Computed values

Compound	Symmetry	Case	Method	Result
orthorhombic La3Mg2Pd3In	Ama2, orthorhombic	-	r2SCAN	ρ 6.88 g/cm^3; cohesion energy 4.07 eV/atom; DOS at E_F 0.532 per eV per atom
orthorhombic NpAl4	Imma, orthorhombic	-	r2SCAN	ΔH_f -0.32 eV/atom
orthorhombic Rb2SnO2	P212121, orthorhombic	-	the study of doping limits (r2SCAN, against HSE06's band edges)	p-type dopability limit above the valence band edge 0.06 eV
CdSc2O4	Pnma	-	r2SCAN	ΔH_f -3.06 eV/atom
rhombohedral tetratin triphosphide (Sn4P3)	R-3m, rhombohedral	(0001) face	RPBE	energy of hydrogen adsorption with the revised Perdew–Burke–Ernzerhof (RPBE) functional 0.31 eV; E_ads of OH (RPBE) 0.24 eV; RPBE-calculated ΔE_ads(H) − ΔE_ads(OH) 0.07 eV
orthorhombic rubidium metatitanate (Rb2TiO3)	Cmce, orthorhombic	-	derived from HSE06, and from the study of self-trapping (r2SCAN, with the carrier's self-interaction removed), with any spin-orbit correction	computed bandgap with any SOC correction, minus the depth of the electron polaron level 3.85 eV
tetragonal Sc5CN4 (001) surface	I4/m, tetragonal	-	r2SCAN	work function φ 4.15 eV
orthorhombic CuGeAsTe	I212121, orthorhombic	-	HSE06	computed E_g (direct) 0.49 eV; computed band gap in the presence of spin-orbit coupling 0.35 eV